At the HSE06 level, the (11-20) surface of Rb2LiIrH6 in P-3m1 (5.9 Å film) shows a surface formation energy of 0.29 J/m².

According to r2SCAN+SOC, K₃WS₄ (0 0 1) in I4̄3m (t_film = 7.6 Å) (remark: doubtful: it includes the strain energy of another functional's geometry) has a surface formation energy of 0.26 J/m².

According to r2SCAN, Cd₅SSe₄ (1 0 0) in I4̄ (t_film = 9.5 Å) has a surface formation energy of 0.66 J/m².

According to PBEsol+D3(BJ), the (100) surface of Hg5Se2Te3 in I-4m2 (6.8 Å film) (remark: doubtful: it includes the strain energy of another functional's geometry) has a surface formation energy of 0.51 J/m².

At the r2SCAN+SOC level, TaRh₃ (0001) in R3̄m (t_film = 4.4 Å) shows a surface formation energy of 2.43 J/m².

According to HSE06, Ca₃RhIn₃Ge₂ (101̄0) in P6̄2m (t_film = 6.3 Å) (remark: doubtful: it includes the strain energy of another functional's geometry) has a surface formation energy of 1.00 J/m².

According to LAK, InAlSe₂ (0 0 1) in C2/c (t_film = 22.1 Å) (remark: doubtful: it includes the strain energy of another functional's geometry) has a surface formation energy of 0.43 J/m².

According to r2SCAN, a (3 1 1) slab of trinickel silicide (Ni₃Si) in Pm3̄m (t_film = 5.2 Å) has a surface formation energy of 2.50 J/m².

At the r2SCAN level, the (110) surface of MoIr in P4/mmm (7.7 Å film) shows a surface formation energy of 3.36 J/m².

At the r2SCAN level, WRu₂Zn (1 1 0) in P4/mmm (t_film = 6.5 Å) shows a surface formation energy of 2.57 J/m².

At the MACE-MPA-0 (machine-learned potential) level, the (10-10) surface of FeCo3Ni3 in P63/m (11.3 Å film) shows a surface formation energy of 2.64 J/m².

According to HSE06, Zr₅Ru₄Ni (1 0 1) in P4/mmm (t_film = 9.5 Å) (remark: doubtful: it includes the strain energy of another functional's geometry) has a surface formation energy of 2.50 J/m².

At the MACE-MPA-0 (machine-learned potential) level, TiCo (1 0 0) in Pnma (t_film = 7.8 Å) shows a surface formation energy of 2.29 J/m².

According to HSE06, MgZn2-type Mg₂Eu (101̄0) (t_film = 16.2 Å) (remark: doubtful: it includes the strain energy of another functional's geometry) has a surface formation energy of 0.59 J/m².

According to r2SCAN, a (1 0 0) slab of lead ferrotantalate (Pb₂FeTaO₆) in I4/m (t_film = 8.4 Å) (remark: not the ground state) has a surface formation energy of 1.09 J/m².

According to PET-OMat-S (machine-learned potential), Fe₃Ir (1 0 0) in Pmmn (t_film = 4.0 Å) has a surface formation energy of 2.27 J/m².

According to r2SCAN, SrNiAl₂ (112̄0) in R3̄m (t_film = 8.3 Å) has a surface formation energy of 1.14 J/m².

According to HSE06, AgCu₂Al₄ (1 0 0) in I4mm (t_film = 6.9 Å) (remark: doubtful: it includes the strain energy of another functional's geometry) has a surface formation energy of 1.07 J/m².

According to HSE06, NbIr₅Ga₄ (1 1 0) in P4/mmm (t_film = 4.2 Å) (remark: doubtful: it includes the strain energy of another functional's geometry) has a surface formation energy of 2.24 J/m².

According to r2SCAN, Zr₄ZnGaC₂ (112̄0) in P6̄m2 (t_film = 8.2 Å) has a surface formation energy of 1.82 J/m².

According to r2SCAN, Mg₄Zn₃ (101̄1) in P6₃/m (t_film = 7.7 Å) has a surface formation energy of 0.84 J/m².

According to PET-OMat-S (machine-learned potential), BaCuPS₄ (1 0 0) in I4̄ (t_film = 16.9 Å) has a surface formation energy of 0.12 J/m².

At the r2SCAN level, LaAu₂GaSn (1 0 0) in P4/nmm (t_film = 6.8 Å) shows a surface formation energy of 1.01 J/m².

According to rev-vdW-DF2, V₃PtN (1 0 0) in C2/m (t_film = 17.6 Å) (remark: doubtful: it includes the strain energy of another functional's geometry) has a surface formation energy of 2.82 J/m².

According to HSE06, the (10-10) surface of Sc4RhPd2Au in R-3m (4.0 Å film) (remark: doubtful: it includes the strain energy of another functional's geometry) has a surface formation energy of 1.45 J/m².

At the r2SCAN level, YNiCuZn (112̄0) in R3m (t_film = 6.2 Å) shows a surface formation energy of 1.46 J/m².

At the SevenNet-l3i5 (machine-learned potential) level, the (100) surface of W5Ag in Cmmm (9.1 Å film) shows a surface formation energy of 2.87 J/m².

According to PBEsol, Cs₃AuGe₄ (1 0 0) in Pmmn (t_film = 7.1 Å) has a surface formation energy of 0.24 J/m².

At the r2SCAN+SOC level, Au₈Ge (1 1 0) in I4/mmm (t_film = 6.2 Å) (remark: doubtful: it includes the strain energy of another functional's geometry) shows a surface formation energy of 1.05 J/m².

At the LDA level, Mg₂Ga₂Al₃ (0 0 1) in C2/m (t_film = 13.3 Å) (remark: doubtful: it includes the strain energy of another functional's geometry) shows a surface formation energy of 0.84 J/m².

According to HSE06, the (110) surface of AgZn4 in C2/m (10.5 Å film) (remark: doubtful: it includes the strain energy of another functional's geometry) has a surface formation energy of 0.75 J/m².

At the r2SCAN+SOC level, AuCu₈ (1 1 0) in I4/mmm (t_film = 10.9 Å) (remark: doubtful: it includes the strain energy of another functional's geometry) shows a surface formation energy of 1.83 J/m².